Calculated properties

Q: What does DFT-PBEsol give for the Σ7 (321)[-111] symmetric tilt grain boundary in fcc Al (remark: not checked against measurements)?
A: The work of separation is 1.75 J/m^2.

Q: What does RPBE give for the Σ9 (111)/(-1-15)[1-10] asymmetric tilt grain boundary in bcc Ta (remark: not checked against measurements; may depend on the cell's size)?
A: The work of separation is 3.78 J/m^2.